When CCHCHC on W(110) is calculated with rev-vdW-DF2, the shortest C–W bond length between adsorbate and surface is 2.03 Å, the max. C-C bond length (adsorbate) is 1.45 Å and the longest intra-adsorbate C-H bond length is 1.10 Å.